monoclinic HfO2 (P21/c), Si on Hf's site next to Si on Hf's site, charge -2, atom: O with 1 Si at 1.66 Å and 2 Hf at 2.30 to 2.39 Å, 1.7 Å from the defect by r2SCAN → Bader charge of O (ground state) -1.51 e, change in the Bader charge of O (from the perfect crystal) -0.16 e
alpha-Al₂O₃, substitutional Y impurity at the Al site complexed with an O vacancy defect (Y(Al)–Vac(O)), q = +2 by r2SCAN → Bader charge of O (one atom 3.6 Å from the defect's centre, the higher in value of 2 sorts there) -1.60 e, Bader charge of O (mean over 2 atoms 3.7 Å from the defect's centre) -1.69 e, Bader charge of O (one atom 3.8 Å from the defect's centre) -1.69 e, Bader charge of O (one atom 3.9 Å from the defect's centre) -1.67 e, Bader charge of Al (one atom 4.3 Å from the defect's centre) 2.50 e, Bader charge of O (one atom 5.1 Å from the defect's centre) -1.67 e
low quartz (SiO₂), substitutional Hf impurity at the Si site complexed with an O vacancy defect (Hf(Si)–Vac(O)), q = +2 by r2SCAN → Bader charge of O (one atom 4.7 Å from the defect's centre) -1.65 e, Bader charge of O (one atom 4.9 Å from the defect's centre) -1.62 e, Bader charge of O (one atom 5.0 Å from the defect's centre) -1.61 e, Bader charge of Si (mean over 2 atoms 5.8 Å from the defect's centre) 3.21 e, Bader charge of O (one atom 7.2 Å from the defect's centre) -1.61 e